Computed values

Task: estimate the DFT-r2SCAN result for TlGeS2 [No. 62].
Answer: bulk modulus K 19 GPa